Crystal; Space group; Theory; Result; experiment
Na9H4F5; Pmmn; the Bethe-Salpeter equation (on r2SCAN's bands); "S_1 exciton binding energy (BSE) 0.944 eV; first bright exciton energy above S_1 0.000 meV; E(first non-dark singlet) − E(S_1) 0.000 meV; total oscillator strength of the lowest bright exciton 4.55 per nm³; f_osc (first bright exciton, optimal polarization) 13.6 per nm³; E(S_1) − E(T_1) 447.6 meV"; -
Rb2PbF4; Pnma; r2SCAN, of the electrons alone, at long wavelengths; "index of refraction (n) 1.573; birefringence δ 0.080"; -
TlAlTiO4; Imm2; HSE06; calculated energy gap 4.55 eV; -
Cr2S3 (chromium(III) sulfide); C2/m; r2SCAN; heat of formation -1.00 eV atom⁻¹; Cr2S3 (phase not stated): formation enthalpy = -432.3 kJ/mol (298.15 K)